| Crystal | System | Functional | Result |
|---|---|---|---|
| transition structure for Cu(SiH2Cl)ClI formation from CuI and SiH2Cl2 by gas-phase oxidative addition | triplet path | ωB97X-D3(BJ) | Si-Cl distance (breaking bond) 3.20 Å; Si-Cl Mayer bond order (breaking bond) 0.11; Cu-Si distance (forming bond) 2.64 Å; Cu-Si Mayer bond order (forming bond) 0.25; Cu-Cl distance (forming bond) 2.15 Å; Cu-Cl Mayer bond order (forming bond) 0.84 |
| the transition state of the gas-phase abstraction SiH2Cl2 + CH3 → SiH2Cl + CH3Cl | doublet path | ωB97X-D3(BJ) | Si-Cl distance (breaking bond) 2.44 Å; Si-Cl Mayer bond order (breaking bond) 0.62; C-Cl distance (forming bond) 1.95 Å; C-Cl Mayer bond order (forming bond) 0.66 |
| the transition state of the gas-phase reaction SiCl3(CH2CH2CH3) + Si(OH)(OSiH3)3 → Si(OSiH3)3(OSiCl2(CH2CH2CH3)) + HCl | singlet path; second reactant: a molecular model of a lone silanol; surface modeled: silica | ωB97X-D3(BJ) | Si-Cl distance (breaking bond) 2.54 Å; Si-Cl Mayer bond order (breaking bond) 0.55; H-O distance (breaking bond) 1.05 Å; H-O Mayer bond order (breaking bond) 0.63; Si-O distance (forming bond) 1.75 Å; Si-O Mayer bond order (forming bond) 0.87 |
| the transition state of the gas-phase reaction MoCl5 + SiH(NH2)3 → MoHCl4 + SiCl(NH2)3 | doublet path; second reactant: a molecular model of a hydride on nitride; surface modeled: silicon nitride | ωB97X-D3(BJ) | Si-Cl distance (forming bond) 2.55 Å; Si-Cl Mayer bond order (forming bond) 0.40 |